HSE gives ordered In₀.₈Al₀.₂As₀.₆Sb₀.₄ (space group Imm2) an electron effective mass m* of 0.04 m_0.
DFT-LDA predicts that ZrMo3Ge2 (space group I4mm) (remark: doubtful: it includes the strain energy of another functional's geometry) has a ΔE_f of -0.2 eV per atom.
r2SCAN+D3(BJ) predicts that Ca₂AuO₂Br (space group R3̄m) ((0001)-plane biaxial strain: -4.5%) has an average ε_∞ of 4.237, a directionally averaged long-wavelength refractive index of 2.058 and a double refraction (n_e − n_o) of -0.077.
GGA-PBEsol predicts that Na₈Se₃O (space group Pm3̄m) has an average ε_∞ of 3.987, a directionally averaged long-wavelength refractive index of 1.997 and a double refraction (n_e − n_o) of 0.000.